Computed values

| Compound | Space group | System | Functional | Electron band mass [mₑ] |
|---|---|---|---|---|
| HfSi5C6 | P3m1 | - | optB88-vdW | 0.47 |
| Cd$_{4}$HfSnO$_{8}$ | #10 | +0.5% equibiaxial strain in (010) | DFT-PBE | 0.17 |